{"compound": "hexagonal GaN", "system": "N vacancy complexed with a Fe atom occupying a Ga lattice site, charge +2, spin 2, about Cs symmetry, nucleus: Ga with 4 N at 1.93 to 1.96 Å, 3.21 Å from the atom with the most spin, mean of 2 alike", "method": "DD-PBE0 on HSE06 geometries", "⁶⁹Ga nuclear quadrupole coupling eQV_zz/h [MHz]": 7.68, "net spin within the atom's Voronoi cell [electrons]": 0.012}